TaFe4In [F-43m] was studied in r2SCAN meta-GGA, where its density of states at the Fermi energy including spin-orbit interaction equals 0.39 per eV per atom.
La₄SI₅ [C2/m] was studied in r2SCAN+rVV10, where its spectral reflectance R(λ) at 450 nm equals 13 %, its spectral reflectance R(λ) at 550 nm equals 24 %, its spectral reflectance R(λ) at 633 nm equals 33 % and its spectral reflectance R(λ) at 650 nm equals 36 %.
Within r2SCAN+U, RbK2NpBr6 [P21/c] is found to have a magnetic moment on the neptunium atom of 3.77 Bohr magnetons.
SrSnO3 [P4/mbm] was studied in HSE06 hybrid DFT, where its computed E_gap equals 3.35 eV. As measured, SrSnO3 (perovskite, Pnma) has an optical gap of 4.06 eV.